{"formula": "orthorhombic LaScO₃ (100) deposited on orthorhombic SrSnO₃ (001)", "xc": "r²SCAN+rVV10", "W_sep [J/m^2]": 3.02, "shortest film–substrate distance [Å]": 2.06, "interface dipole potential [eV]": -0.212}
{"formula": "Fm-3m ScAs(100) on Pm-3m BaSnO3(100)", "xc": "r²SCAN+rVV10", "remark": "this method failed a lab check: work of separation", "W_sep [J/m^2]": 1.33}